| crystal | system | functional | remark | result |
|---|---|---|---|---|
| gaseous Rh(NH3)⁻ | triplet, anion of: amminerhodium | ωB97X-D3(BJ) | more diffuse functions might bind the anion more; the ion is at best metastable | Rh-N distance 2.248 Å |
| gaseous Rh(NH2)(OAc)2⁻ | doublet, rearranged, anion of: bis(acetato)(amido)rhodium | ωB97X-D3(BJ) | - | Rh-N distance 1.883 Å; shortest Rh-O distance 2.035 Å |
| the gas-phase protolysis Rh(CH2CHCH2)3 + HN(CH3)2 → Rh(CH2CHCH2)2(N(CH3)2) + CH3CHCH2 | - | ωB97X-D3(BJ) | - | Rh-N distance (new bond in the first product) 1.98 Å; Rh-N Mayer bond order (new bond in the first product) 0.66; Hirshfeld charge on the Rh in the first product 0.40 e; H-C distance (new bond in the second product) 1.10 Å; H-C Mayer bond order (new bond in the second product) 0.96 |
| transition state of the gas-phase protolysis Rh(Me-amd)(CO)2 + HCl → RhCl(CO)2 + HMe-amd | singlet path; HMe-amd: N,N'-dimethylacetamidine, Me-amd: N,N'-dimethylacetamidinate | ωB97X-D3(BJ) | - | Rh-N distance (breaking bond) 2.08 Å; Rh-N Mayer bond order (breaking bond) 0.72; H-Cl distance (breaking bond) 1.68 Å; H-Cl Mayer bond order (breaking bond) 0.51; Rh-Cl distance (forming bond) 3.31 Å; Rh-Cl Mayer bond order (forming bond) 0.15 |
| gaseous Rh(NH3)⁺ | triplet, cation of: amminerhodium | ωB97X-D3(BJ) | - | Rh-N distance 2.158 Å |